Computed values

PBE+D3(BJ) gives CdHgSeTe (P3m1) (-1% uniaxial strain along [0001]) a strain energy E<sub>s</sub> of 0.450 meV atom⁻¹ and a tension-positive uniaxial stress of -0.450 GPa.
PET-OMAD-S (machine-learned potential) gives Pb4C3Ge (P-4m2) (+3% biaxial strain in the (001) plane) a strain energy E<sub>s</sub> of 10.58 meV atom⁻¹ and a mean in-plane stress σ<sub>∥</sub> (positive = tensile) of 2.547 GPa.